Calculated properties

r²SCAN run on Cm4Zr3TiO14 (R-3m) finished: electrons per atom (filled shells, Cm 6d) = 1.1, band centre from the valence band top (filled shells, Cm 6d) = -3.58 eV, electrons per atom (filled shells, Cm 5f) = 7.1, band centre from the valence band top (filled shells, Cm 5f) = -1.25 eV, electrons per atom (filled shells, Zr 4d) = 1.7, band centre from the valence band top (filled shells, Zr 4d) = -3.96 eV
HSE run on Co2PdTe6 (cobalt palladium telluride) (P-31m) finished: theoretical band gap with spin-orbit coupling = 0.00 eV
r²SCAN run on X2 phase Y2SiO5 finished: elastic constant (C11) = 214 GPa, elastic constant (C12) = 61.7 GPa, elastic constant (C13) = 79.0 GPa, elastic constant (C22) = 179 GPa, elastic constant (C23) = 19.7 GPa, elastic constant (C33) = 194 GPa
r²SCAN run on CuIrTeO6 (P-31c) finished: net moment = 0.2 μB/atom